Calculated properties

Formula  Space group  System  Theory  Result
Co2Pd7Ni5  P3m1  Mn substituting for Ni (site 4 of 5), 6.67% Mn  r²SCAN  density of states within about 0.4 eV of the Fermi energy 1.044 states/eV per atom; spin polarization near EF -64.60 %; net spin magnetization integrated over the cell 33.81 Bohr magnetons; maximum local spin moment 3.946 Bohr magnetons
Y8As4P3S  R-3m  neutral As-on-P antisite, 32-atom cell  GGA-PBEsol  density of states within about 0.4 eV of the Fermi energy 0.174 states/eV per atom
RuB  P-6m2  W substituting for Ru, 1 in 18  r²SCAN  density of states within about 0.4 eV of the Fermi energy 0.319 states/eV per atom
Y3Si2  P4/mbm  Al substitutional on Si, 25% Al doping  WC  density of states within about 0.4 eV of the Fermi energy 0.878 states/eV per atom